DFT results

| formula | symmetry | system | functional | remark | net magnetic moment of the simulation cell (spin only) [Bohr magnetons] | largest atomic spin magnetic moment [Bohr magnetons] |
|---|---|---|---|---|---|---|
| NaCl-type rubidium iodide | - | substitutional tellurium on the iodine site, 1 in 16 | DFT (LDA) | - | 1 | 0.912 |
| monoclinic ordered MoS<sub>0.75</sub>Te<sub>1.25</sub> | Pm | neutral molybdenum self-interstitial, 24-atom cell | DFT-PBEsol | doubtful: the moment doesn't fit the electron count, so bands are partly filled on this k-mesh | 1.767 | 0.909 |
| tetragonal ZrSeF<sub>2</sub> | P4/mmm | substitutional niobium on the zirconium site, 1 in 8 | DFT-PBE | - | 1 | 0.506 |
| rhombohedral scandium orthoaluminate | R3c | substitutional lead on the aluminum site, 25% Pb | DFT-PBE | - | 0.998 | 0.232 |
| monoclinic ordered Hf<sub>0.5</sub>Zr<sub>0.5</sub>O<sub>2</sub> | Pc | substitutional nitrogen on the oxygen site (site 2 of 4), 12.5% N | DFT (LDA) | - | 1 | 0.578 |
| orthorhombic lithium bisulfide | Pmc2<sub>1</sub> | substitutional bromine on the sulfur site (site 1 of 2), 1 in 8 | DFT-PBEsol | - | 1 | 0.208 |
| trigonal GaY<sub>3</sub>N<sub>4</sub> | P3m1 | neutral nitrogen vacancy (site 2 of 4), 32-atom cell | DFT-PBE | doubtful: the moment doesn't fit the electron count, so bands are partly filled on this k-mesh | 0.555 | 0.032 |
| monoclinic SnSe<sub>2</sub>O<sub>6</sub> | P2<sub>1</sub>/c | substitutional nitrogen on the oxygen site (site 2 of 3), 4.17% N | DFT-PBE | - | 1 | 0.883 |
| trigonal Cd<sub>2</sub>ZnS<sub>3</sub> | P3m1 | substitutional indium on the zinc site (site 1 of 2), 1 in 6 | DFT-PBE | doubtful: the moment doesn't fit the electron count, so bands are partly filled on this k-mesh | 0.774 | 0.198 |
| Cd5HgTe6 | P3m1 | neutral Cd vacancy (site 5 of 5), 36-atom cell | DFT-PBE | doubtful: the moment doesn't fit the electron count, so bands are partly filled on this k-mesh | 0.836 | 0.092 |
| orthorhombic Sc<sub>2</sub>InAlN<sub>4</sub> | Pmm2 | neutral indium vacancy, 32-atom cell | DFT-r2SCAN | doubtful: the moment doesn't fit the electron count, so bands are partly filled on this k-mesh | 2.79 | 0.307 |
| Zn3S2Se | P3m1 | neutral Zn vacancy (next to 4 S), 24-atom cell | SCAN | doubtful: the moment doesn't fit the electron count, so bands are partly filled on this k-mesh | 0.781 | 0.097 |